First-principles data

revTPSS predicts that C1 N2 Ta3 [No. 44] (Imm2 ordered phase, 33% dissimilar pairs) (remark: doubtful: it includes the strain energy of another functional's geometry) has a total energy with respect to the Imm2 configuration with 50% unlike-atom pairs of 0.873 meV per atom.